DFT results

Calculations on DyNiSn in Pnma with r²SCAN (remark: 4f moments left out) yield a magnetic moment of 0.0 Bohr magnetons per atom.